Calculated properties

[ωB97M-V/C-PCM//B3LYP-D4] oxidation of the Si-H linkage of cluster SiH(NH₂)₂-H (H-rich nitride/polysilazane model) by H₂O₂ in H2O, microsolvated by 3 additional H2O, c(etchant) = 1 mol/L, oxidation in multiple steps (remark: this method missed its lab check): Gibbs energy of the fourth transition state relative to the separated reactants (3 H transfers, 25 °C) = 38.9 kJ/mol, Gibbs energy of the fourth intermediate relative to the separated reactants (adduct, 25 °C) = -34.0 kJ/mol, Gibbs energy of the product complex relative to the separated reactants (25 °C) = -457.7 kJ/mol
[rev-vdW-DF2] NH₂-functionalized (101) face of α-cristobalite SiO₂ (4.9 groups/nm²), band of the antisymmetric Si-C stretch of CH3 bonded to Si (mixed with the symmetric Si-N stretch of NH bonded to two Si; the higher in wavenumber of 2 such; one mode per cell) at the reacting site after the step N-H* + SiMe3(NMe2) → N-SiMe3* + HNMe2, 1.6 nm² per periodic cell (remark: not checked against measurements; one of several forms of this termination; the product may have lower forms): infrared intensity (per cell, field normal to the surface) = 0.0 km/mol
[rev-vdW-DF2] AlN(101̄0) passivated with one NH₂ group on every outermost Al and one H atom on every outermost N, band of the Al-N stretch of NH2 bonded to Al and Hf (2 modes per cell) at the reacting site after the step N-H* + N-Hf(NH2)3* → (N)2Hf(NH2)2* + NH3 (earlier: HfCl4 binds at N-H and loses Cl as HCl, then NH3 replaces the grafted group's Cl with NH2, releasing HCl (three times)), 0.9 nm² per periodic cell (remark: the product may have lower forms): mean length of the stretching bonds = 1.897 Å
[r²SCAN on r²SCAN+rVV10 geometries] fluorinated m-HfO₂(1̄11) at a coverage of 18.3 F atoms nm⁻², O atom (bonded to H and O, and to Hf of the surface; donating an H bond to F) of intact adsorbed H2O2, coverage 0.76 × 10¹⁴ cm⁻² (remark: the surface is metastable, as it has a lower form; a bond of the surface opens; less sure, as electrons probably drifted into a level that the hole pulls down): Bader charge of O (with the core hole, counting its charge) = -0.45 e, adsorbate's gain of Bader electrons with the core hole (which overstates the charge transfer) = 0.22
[DD-RSH-CAM] Al₇BN₈ [Cm, #8], cadmium incorporated on the aluminum sublattice, chemically ordered alloy, 4b site, 4 N neighbors, mean bond length 1.90 Å (remark: this method missed its lab check): transition level above valence band (+3/+2) = 0.70 eV, transition level below conduction band (+3/+2) = 5.19 eV
[r²SCAN ΔSCF] amorphous In-Ga mixed oxide with a molar In-to-Ga ratio of 1:1, nearest metal to an H on metal at an O vacancy holding one H (charge +1) (remark: not checked against measurements; a learned potential made the glass; without the cell's charged background, about 0.2 eV higher per unit of positive charge; some sites include a lasting rearrangement of the glass): core-level Ga 2p binding-energy shift (relative to its element's mean in the defect-free film, mean over 17 sites where that is Ga) = 0.16 eV, core-level Ga 2p binding-energy shift (relative to its element's mean in the defect-free film, lowest of 17 sites where that is Ga) = -0.26 eV, core-level Ga 2p binding-energy shift (relative to its element's mean in the defect-free film, highest of 17 sites where that is Ga) = 0.82 eV, core-level Ga 2p binding-energy shift (relative to its element's mean in the defect-free film, mean over the 10 sites where it's bonded to 3 O and 1 H) = 0.18 eV, core-level Ga 2p binding-energy shift (relative to its element's mean in the defect-free film, mean over the 7 sites where it's bonded to 4 O and 1 H) = 0.13 eV
[r²SCAN+rVV10] F-terminated Si(100)-(2×1) (one F per dimer atom), N atom (bonded to 2 C and Zr, and to Si of the surface) of intact adsorbed ZrCp(NMe2)3, coverage 0.85 × 10¹⁴ cm⁻² (remark: at best metastable, as a reacted form is lower): shortest bond length N-C = 1.47 Å, longest bond length N-C = 1.49 Å, bond length N-Zr = 2.39 Å, bond length N-Si (to the surface) = 1.86 Å, height above the adsorbate-free surface's top heavy atom = 0.1 Å
[DFT (r2SCAN)] gallium mononitride (GaN), sulfur-fluorine pair (S_N–F_N), charge +1, atom: F with 3 Ga at 1.92 to 2.41 Å, part of the defect: Bader charge of F (ground state) = -0.84 e
[hybrid DFT (HSE06)] Ge dangling bond backed by two Ge atoms and one Si atom near the interface of SiO₂ on Si₀.₂₅Ge₀.₇₅(001) at its own lattice constant, 0.5 Å into the Si0.25Ge0.75 from interface 2, total charge 0, reaction: Ge• + H2O → Ge-OH + H (remark: one path at one site in one model; the released atom ends up bonded, not free; an end point may not be fully relaxed; more than one step, with one saddle converged; the path dips below its end; not checked against measurements): reverse barrier = 0.27 eV
[PBE0-D3(BJ) on a saddle from the learned potential OrbMol-v2] gas-phase formation of Ti(SiCl₃)Cl₃ and SiCl₃CH₃ from Ti(CH₃)Cl₃ and Si₂Cl₆ by silylation (remark: not checked against measurements; DFT didn't confirm this saddle): transition-state electronic energy relative to the separated reactants (singlet path) = 181.0 kJ/mol
[rev-vdW-DF2 on r²SCAN+rVV10 geometries] one C atom on free-standing pristine monolayer 1H-MoS2 (remark: r2SCAN+rVV10 missed the one such barrier measured; bonds of the sheet break open; a trap on the path costs more to leave; only between two bound sites, not for getting free; partly strain, at r2SCAN+rVV10's lattice constant): barrier to pass through the sheet from where it lands = 0.53 eV
[LAK with a full core hole on r²SCAN geometries] amorphous In-Zn oxide (In:Zn = 1:5), O atom (neighbours Zn at 1.88 Å (which has 4 O), Zn at 1.94 Å (4 O), Zn at 2.02 Å (4 O), In at 2.15 Å (6 O)), defect-free, quenched sample 4, 1 eV broadening, energy scale calibrated to ZnO's measured peak (remark: such values missed their lab check; a learned potential made the glass): onset of the O K-edge absorption (where the cross-section reaches 0.25 Mb) = 532.24 eV, centroid of the O K-edge absorption (over 528 to 548 eV) = 538.69 eV, peak energy of the O K-edge absorption (1st of 2 peaks) = 535.1 eV, peak energy of the O K-edge absorption (2nd of 2 peaks) = 537.8 eV